{"formula": "amorphous InGaO_x (In/Ga = 1/1)", "case": "In atom (with a share of the trapped electrons; neighbours O at 2.13, 2.19 and 2.28 Å; nearest metal Ga at 3.42 Å; 2.4 Å from the defect) at interstitial H (charge -1; as a hydroxyl; nearest metals In at 2.4 Å, Ga at 2.4 Å, Ga at 2.5 Å, Ga at 2.8 Å and Ga at 3.1 Å)", "xc": "r2SCAN ΔSCF", "remark": "not checked against measurements; a learned potential made the glass; it may ionize in a larger cell; metals trap two of the electrons, and in HSE06 such forms are almost never as stable as charge +1; without the cell's charged background, about 0.2 eV higher per unit of positive charge", "In 3d binding energy relative to the average for indium in the defect-free film [eV]": -1.00}
{"formula": "Cl-doped amorphous Ga-Zn-O (one Cl_O, Ga:Zn = 1:2)", "case": "at an O site originally bonded to Ga at 1.92 Å, Zn at 1.96 Å, Zn at 1.99 Å, Zn at 2.09 Å", "xc": "HSE06 hybrid DFT", "remark": "a learned potential made the glass; not checked against measurements; one site in one model; includes a lasting rearrangement of the glass", "Fermi level, counted upwards from the conduction band minimum, at which the ion takes two electrons and parts into a neutral O vacancy and a distant ion (charge +1) [eV]": 0.09}
{"formula": "gaseous ZrH(iPr)3", "case": "name: hydridotriisopropylzirconium", "xc": "ωB97X-D3(BJ)", "distance from the zirconium centre to a ligand hydrogen atom [angstrom]": 1.892, "center-to-ligand d_min(Zr–C) [angstrom]": 2.197, "longest Zr(center)–C(ligand) distance [angstrom]": 2.214, "smallest ∠(C–Zr–C) [°]": 108, "maximum C-Zr-C angle [°]": 114, "smallest angle subtended at zirconium by its carbon and hydrogen neighbours [°]": 93}
{"formula": "bixbyite indium oxide", "sg": "Ia-3", "case": "Au dopant on an In site, on the In site with 6 O neighbours at a mean 2.18 Å, net spin 0 μB at charge +2 and 1 μB at charge +1", "xc": "HISS + one-dimensional multiphonon theory with HSE06 coupling", "remark": "one charge is never the lowest (negative U); the carrier changes its orbital on the way; the host also self-traps holes; other routes probably dominate; the repulsion is overstated; such values missed their lab check badly, and real capture can be far faster", "hole capture cross section by direct multiphonon emission at 300 K for the defect in charge state +1 [cm²]": 8.9e-22}
{"formula": "S-covered Ru(10-10) at a coverage of 6.5 S atoms/nm², starting from the clean surface", "case": "0.92 nm² cell", "xc": "r2SCAN+rVV10", "remark": "r2SCAN+rVV10's magnetism here may be an artefact", "number of broken back bonds per cell": 0}
{"formula": "OH-terminated α-cristobalite SiO2(101) with 4.9 single Si-OH groups per nm²", "case": "band of the bend of OH bonded to Si (mixed with the Si-O stretch of OH bonded to Si; one mode per cell) at the reacting site before the step O-Hf(C5H5)(NMe2)(OH)* + H2O → O-Hf(C5H5)(OH)2* + HNMe2 (earlier: HfCp(NMe2)3 binds at O-H and loses NMe2 as HNMe2, then H2O replaces the grafted group's NMe2 with OH, releasing HNMe2), 1.6 nm² cell", "xc": "r2SCAN+rVV10", "remark": "such values missed their lab check in r2SCAN+rVV10", "harmonic vibrational frequency [cm^-1]": 881}
{"formula": "tin substituting for zinc near the interface of amorphous Al2O3 on amorphous InGaZn4O7", "case": "0.3 Å into the amorphous Al2O3 from interface 2, at a site bonded to 3 O, Fermi level at the VBM of amorphous InGaZn4O7, against grey Sn and hcp Zn", "xc": "HSE06 hybrid DFT", "remark": "one site in one model; a hybrid's energy for a metal is a doubtful reference; not checked against measurements", "E^f (q = +2) [eV]": -3.24, "E^f (q = +1) [eV]": -1.14, "E^f (q = 0) [eV]": 0.55}
{"formula": "gas-phase ligand exchange Ti(N(CH3)2)2Cl2 + Al(CH3)3 → Ti(N(CH3)2)2(CH3)Cl + Al(CH3)2Cl", "xc": "ωB97M-V//ωB97X-D3(BJ)", "remark": "not checked against measurements", "enthalpy of reaction at 298 K [kJ/mol]": 17.8, "ΔG of reaction at 100 °C and 1 bar [kJ/mol]": 15.0, "ΔG of reaction at 200 °C and 1 bar [kJ/mol]": 13.8, "ΔG of reaction at 300 °C and 1 bar [kJ/mol]": 12.5, "ΔG of reaction at 400 °C and 1 bar [kJ/mol]": 11.1}